According to DFT-r2SCAN, SrScCu10 (Pmmm, no. 47) has a modulus of rigidity of 42.5 GPa, a Young modulus of 113 GPa, a Poisson's coefficient ν of 0.33, a mass density of 7.26 g/cm³, a bulk modulus under hydrostatic loading of 108 GPa and an AU of 0.13. At the DFT-r2SCAN level, Sr2Rh2Cu (Immm, no. 71) shows a modulus of rigidity of 29.7 GPa, a Young modulus of 78.1 GPa, a Poisson's coefficient ν of 0.31, a mass density of 6.66 g/cm³, a bulk modulus under hydrostatic loading of 67.5 GPa and an AU of 0.56. According to r²SCAN+rVV10, Rb2S2 (rubidium disulfide) (Immm, no. 71) has a modulus of rigidity of 5.1 GPa, a Young modulus of 13.9 GPa, a Poisson's coefficient ν of 0.37, a mass density of 2.68 g/cm³, a bulk modulus under hydrostatic loading of 17.1 GPa and an AU of 2.0. Experimentally, Rb2S2 (phase not stated) has a density of 2.79 g/cm³. According to r²SCAN+U, Sr3CoIrO6 (C2/c, no. 15) has a modulus of rigidity of 53.5 GPa, a Young modulus of 139 GPa, a Poisson's coefficient ν of 0.30, a mass density of 6.80 g/cm³, a bulk modulus under hydrostatic loading of 118 GPa and an AU of 0.52.